Computed values

compound, symmetry, case, functional, remark, E_form [eV]
VMo₈, I4/mmm, "neutral Mo-site vacancy (v_Mo) (next to 6 Mo and 2 V), 27-atom cell, Mo-rich", r2SCAN+SOC, doubtful: it includes the strain energy of another functional's geometry, 3.68
Hf₃Zr₃CoSb₂, P6̄2m, "neutral Sb-site vacancy (V_Sb), 27-atom cell, from the pure elements", MACE-MPA-0 (machine-learned potential), -, 3.59